First-principles data

Calculations on MoF6 adsorbed on native oxide of molybdenum, modeled as amorphous MoO3 with 4.1 OH per nm² (1.46 nm² cell) with HSE06-D3(BJ)//r2SCAN+rVV10 (remark: not checked against measurements; one patch of a glass that a learned potential made) yield an energy of molecular adsorption, with negative values meaning bound of -0.03 eV.